Crystal & Space group & Case & Method & Remark & Heat of formation [eV per atom] & observed \\
\hline
YPd2Ge2 & I4/mmm & - & HSE06 hybrid DFT & doubtful: it includes the strain energy of another functional's geometry & -1.0 & - \\
Nb3W2Mo3 & P-1 & - & r2SCAN+SOC & doubtful: it includes the strain energy of another functional's geometry & -0.1 & - \\
NbMo3Ir6Co6 & Imm2 & - & GGA-PBEsol & - & -0.3 & - \\
Zr12C6AsP2Se3 & P-62m & - & BEEF-vdW & doubtful: it includes the strain energy of another functional's geometry & -1.2 & - \\
CoMg2In2 & P4/mmm & - & mBEEF & - & 0.1 & - \\
SrBiF5 & C2/c & - & HSE06 hybrid DFT & - & -3.2 & - \\
Cu2AlBS4 & I-4 & - & PET-MAD-S 1.6 (machine-learned potential) & - & -0.7 & - \\
RhAg8 & I4/mmm & - & HSE06 hybrid DFT & - & 0.1 & - \\
PtNi2Ag3O6 & C2/m & - & r2SCAN meta-GGA & - & -0.7 & - \\
Nb3V3C4 & Amm2 & - & r2SCAN-L & - & -0.2 & - \\
Ta2W2S7Se & Cm & two-dimensional (2D) nanosheet, 1 layer thick & r2SCAN meta-GGA & doubtful: it includes the strain energy of another functional's geometry & -1.0 & - \\
Y2Ir6B & Fm-3m & - & r2SCAN+rVV10 & doubtful: it includes the strain energy of another functional's geometry & -0.7 & - \\
AgCd2GaO4 & Aem2 & - & SevenNet-0 (machine-learned potential) & - & -1.1 & - \\
Ba2YO3F & P4/nmm & - & r2SCAN meta-GGA & - & -3.5 & - \\
eta-carbide-type Ti3Cu3O & - & - & MACE-MPA-0 (machine-learned potential) & - & -0.9 & - \\
spodumene (LiAlSi2O6) & - & - & r2SCAN+D3(BJ) & - & -3.1 & formation enthalpy = -3046 kJ/mol, or -3.1573 eV/atom (α-spodumene, 298 K) \\
HfZr2TiN4 & C2/m & - & r2SCAN meta-GGA & - & -1.9 & - \\
Ni5Si2 & Cccm & - & GGA-PBEsol & - & -0.5 & Ni5Si2 (P321): formation enthalpy = -302 kJ/mol (298 K) \\
PbTi2O5 & Pmmn & - & r2SCAN meta-GGA & - & -2.8 & - \\
GaAl2B2N5 & Imm2 & - & PET-MAD-S 1.6 (machine-learned potential) & - & -1.1 & - \\
In6AsP5 & P31m & - & PET-OMat-S+D3(BJ) (machine-learned potential) & - & -0.2 & - \\
orthorhombic CoSe2 & - & - & HSE06 hybrid DFT & doubtful: it includes the strain energy of another functional's geometry & -0.2 & CoSe2 (phase not stated): formation enthalpy = -118.4 kJ/mol, or -0.409 eV/atom (298.15 K, direct synthesis calorimetry) \\
SrMgZn2 & R-3m & - & DFT-LDA & doubtful: it includes the strain energy of another functional's geometry & -0.1 & - \\
Ga4Al3N7 & Cm & - & GGA-PBEsol & - & -1.0 & - \\